Within PBE0-D3(BJ), gaseous Co(CO)3(NO) is found to have an energy of the triplet relative to the broken-symmetry singlet of 92.2 kJ/mol.